Computed values

In2AlNP2 [I-4m2, no. 119] was studied in r2SCAN+SOC, where its volume equals 20.3 Å³ per atom.